Computed values

r²SCAN run on MgZnSSe (R3m, No. 160) finished: formation energy per atom = -1.22 eV atom⁻¹
mTASK run on In2Al4P3Sb3 (P-4m2, No. 115), on the lattice of Ga2Al4P3Sb3 finished: calculated electronic band gap = 1.39 eV